Crystal  Space group  System  Method  Remark  Surface energy per unit area [J m⁻²]  experiment
La3Zn2Al  P4/mmm  (110) surface, 5.2 Å film  r²SCAN  -  0.85  -
LiAgC2  P-6m2  (11-20) surface, 5.6 Å film  PET-OMAD-S (machine-learned potential)  -  0.26  -
V4W3Mn  P4/mmm  (110) surface, 10.6 Å film  PET-OMat-S (machine-learned potential)  -  2.81  -
Au2CuSn3(11-20)  P6_322  slab thickness = 11.1 Å  HSE06  doubtful: it includes the strain energy of another functional's geometry  0.70  -
NbRuNiAl(110)  F-43m  slab thickness = 6.4 Å  BLYP  doubtful: it includes the strain energy of another functional's geometry  1.38  -
UB2C(001)  Pmma  slab thickness = 12.2 Å  rVV10+SOC  doubtful: it includes the strain energy of another functional's geometry  3.20  -
CaCO3 (calcium carbonate)  P-1  (001) surface plane, slab thickness = 12.5 Å  HISS  doubtful: it includes the strain energy of another functional's geometry  0.39  CaCO3 (R-3c): surface energy = 0.23 J/m² (single crystal, solid-vapour)
HfCu2(110)  I4/mmm  slab thickness = 9.2 Å  LDA  doubtful: it includes the strain energy of another functional's geometry  1.85  -
Mg2LaPt(010)  Cmcm  slab thickness = 15.5 Å  mBEEF  doubtful: it includes the strain energy of another functional's geometry  0.83  -
Y3CBi(101)  P4/mbm  slab thickness = 7.9 Å  r²SCAN  -  1.09  -
VIr2(001)  I4_1/amd  slab thickness = 5.8 Å  r2SCAN+D3(BJ)-ATM  -  3.80  -
Sc2CrF8  C2/m  (110) surface, 5.1 Å film  PBEsol  -  0.46  -